Simulation summary

Calculations on the (100) facet of tetragonal lead iron tantalate (Pb2FeTaO6) (space group I4/m) (5.6 Å film) with rMS-RPBEl (remark: not the ground state) yield a CBM depth below vacuum of 2.80 eV.
Calculations on a neutral Ga vacancy (site 1 of 6) in Ga6PAs4Sb (space group Cm) (36-atom cell, from the pure elements) with HSE06 (remark: doubtful: it includes the strain energy of another functional's geometry) yield an energy of formation of 3.18 eV.
Calculations on hexagonal Sc4GaC2Bi (space group P-6m2) with PET-OMat-S (machine-learned potential) yield a shear modulus (VRH average) of 57.79 GPa, a VRH Young's modulus of 141.8 GPa, a second-order elastic constant C11 of 184.4 GPa, a second-order elastic constant C12 of 61.23 GPa, a second-order elastic constant C13 of 29.79 GPa and a second-order elastic constant C33 of 172.3 GPa.
Calculations on a neutral Al-on-Zn antisite in Ba4ZnAl (space group P4/mmm) (24-atom cell, from the pure elements) with r2SCAN yield an energy of formation of 0.04 eV.